According to r²SCAN+rVV10, the reaction N-Hf(C5H5)(NMe2)2* + NH3 → N-Hf(C5H5)(NH2)(NMe2)* + HNMe2 (co-reactant's ligand exchange; following N-H* + HfCp(NMe2)3 → N-Hf(C5H5)(NMe2)2* + HNMe2; the grafted Hf is bonded to one NH of the surface) on β-Si3N4(0001) terminated with 6.0 NH2 and 6.0 NH groups per nm² (slab model with a 1.50 nm² lateral cell) has a length of the new Hf-N bond in the product of 2.04 Å. At the r²SCAN+rVV10 level, the reaction N-H* + Hf(NMe2)4 → N-Hf(NMe2)3* + HNMe2 (Hf(NMe2)4 = tetrakis(dimethylamido)hafnium) on a-Si2N2O with NH2, OH and NH surface densities of 1.7, 3.4 and 3.4 nm⁻² (1.18 nm² of surface per supercell) (remark: its edge-sharing tetrahedra may be unusually reactive; one patch of a glass that a learned potential made; the slab has a lower form) shows a length of the new Hf-N bond in the product of 2.16 Å.